First-principles data

free-standing monolayer 1H-MoS₂ with one Nb_Mo substitutional defect and one adsorbed W atom, where the atom settles on the sheet | r2SCAN+rVV10 (remark: this method missed its lab check) | atom-to-midplane distance of the sheet: 2.91 Å
individual Nb atom on a substrate-free, vacancy-free h-BN single layer, at the highest point of the minimum-energy path through the sheet | r2SCAN+rVV10 | atom-to-midplane distance of the sheet: 0.73 Å | QTAIM charge of Nb: 1.60 e | μ_Nb (Hirshfeld): 1.00 μ_B | total magnetization: 1 μ_B | minimum Nb–N separation: 1.97 Å | minimum Nb–B separation: 2.22 Å
one Hf atom on free-standing graphene with a six-atom hole (one ring) whose 6 rim atoms each carry one H, where it lands | r2SCAN+rVV10 (remark: this method missed its lab check) | atom-to-midplane distance of the sheet: 1.74 Å
one H atom on free-standing monolayer h-BN with a divacancy, saddle-point configuration for penetration | r2SCAN+rVV10 | distance to the membrane center plane: 0.01 Å | QTAIM charge of H: 0.47 e | magnetic moment in the PAW sphere of H: 0.01 μB | shortest distance between the guest H and the N atoms of the sheet: 1.02 Å | maximum atomic displacement Δr_max within the membrane: 0.45 Å | distortion energy of the sheet: 0.12 eV
one Rh atom on free-standing pristine monolayer 1H-MoS2, at 2% biaxial tension, where it lands | r2SCAN+rVV10 (remark: this method missed its lab check) | atom-to-midplane distance of the sheet: 2.68 Å
single Cu atom on unsupported single-vacancy (SV) graphene, one C removed and the 3 vacancy-edge atoms exchanged for N, at the highest point of the minimum-energy path through the sheet | r2SCAN+rVV10 | atom-to-midplane distance of the sheet: 0.02 Å | QTAIM charge of Cu: 0.76 e | μ_Cu (Hirshfeld): 0.00 μ_B | total magnetization: 0 μ_B | minimum Cu–N separation: 1.72 Å | E_def of the sheet: 1.42 eV
one Re atom on free-standing monolayer 1H-TaS2 with one Ta vacancy, where it lands | rev-vdW-DF2 (remark: the same calculation in r2SCAN+rVV10 missed its lab check) | atom-to-midplane distance of the sheet: 2.05 Å
one Al atom on a free-standing 1H-WS₂ sheet missing one complete WS_6 trigonal prism, where the atom settles on the sheet | r2SCAN+rVV10 (remark: this method missed its lab check) | atom-to-midplane distance of the sheet: 0.00 Å
one Ru atom on free-standing monolayer h-BN with a single B vacancy, at 2% biaxial tension, at the transition state for passing through | r2SCAN+rVV10 | atom-to-midplane distance of the sheet: 0.06 Å | QTAIM charge of Ru: 1.01 e | μ_Ru (Hirshfeld): 0.78 μ_B | total magnetization: 1 μ_B | minimum Ru–N separation: 1.80 Å | E_def of the sheet: 0.72 eV
one Mn atom on suspended single-layer 1T-ZrS₂ with a closest-spaced pair of V_S, one per face, where the atom settles on the sheet | r2SCAN+rVV10 (remark: this method missed its lab check) | atom-to-midplane distance of the sheet: 1.68 Å
one calcium atom on an unsupported, defect-free monolayer of InSe, at the highest point of the minimum-energy path through the sheet | r2SCAN+rVV10 | atom-to-midplane distance of the sheet: 0.00 Å | QTAIM charge of Ca: 1.41 e | μ_Ca (Hirshfeld): 0.00 μ_B | total magnetization: 0 μ_B | minimum Ca–Se separation: 3.04 Å | minimum Ca–In separation: 3.07 Å
one Ca atom on suspended single-layer 1H-WSe₂ with two vertically aligned Se vacancies, one per face, at the highest point of the minimum-energy path through the sheet | r2SCAN+rVV10 | atom-to-midplane distance of the sheet: 0.01 Å | QTAIM charge of Ca: 1.22 e | μ_Ca (Hirshfeld): 0.00 μ_B | total magnetization: 0 μ_B | minimum Ca–W separation: 2.58 Å | minimum Ca–Se separation: 3.13 Å
Ag/1H-WS₂ free-standing monolayer with a four-S vacancy cluster made of two adjacent empty columns (one Ag atom), where the atom settles on the sheet | r2SCAN+rVV10 (remark: this method missed its lab check) | atom-to-midplane distance of the sheet: 2.20 Å
He/1H-WSe₂ (one He atom, pristine free-standing monolayer), at its physisorption site | r2SCAN+rVV10 | distance to the membrane center plane: 5.11 Å | QTAIM charge of He: 0.00 e | shortest distance between the guest He and the Se atoms of the sheet: 3.94 Å | maximum atomic displacement Δr_max within the membrane: 0.00 Å | total spin moment Ms: 0.00 μ_B
Ca single atom on pristine 1H-phase TaS₂ monolayer, free-standing, where the atom settles on the sheet | rev-vdW-DF2 (remark: the same calculation in r2SCAN+rVV10 missed its lab check) | atom-to-midplane distance of the sheet: 3.17 Å
single iron atom on free-standing graphene with a four-atom vacancy centred on one C with its three neighbours, its 6 edge atoms each bonded to one H, where the atom settles on the sheet | r2SCAN+rVV10 (remark: this method missed its lab check) | atom-to-midplane distance of the sheet: 1.20 Å